First-principles data

r2SCAN+rVV10 with HSE06 band edges gives P6/mmm CoSn(0001) on I-42d CuPN2(100) (remark: this method failed a lab check: a barrier's change between two metals on one substrate) an n-type SBH of 2.18 eV and a p-type SBH of 1.10 eV.
r2SCAN+rVV10 with HSE06 band edges gives Pnma CaMnO3(001) on Fm-3m CeO2(110) a valence band step from the substrate to the film of -0.34 eV and a conduction band step from the substrate to the film of -1.90 eV.